Q: What does r2SCAN meta-GGA give for a (110)-oriented Zn3TiGe2N6 surface (Pna21)?
A: The surface energy per unit area is 1.88 J/m2.

Task: estimate the r2SCAN meta-GGA result for a (510)-oriented Sc4ZrAu5 surface (C2/m).
Answer: vacuum work function 3.69 eV